{"compound": "C", "space_group": "Fd-3m", "system": "Ga on C's site, charge +1, spin 1, about C3v symmetry", "method": "PBEsol on HSE06 geometries", "remark": "probably depends on the cell's size", "net spin on all the C atoms [electrons]": 1.89, "net spin on all the Ga atoms [electrons]": 0.11}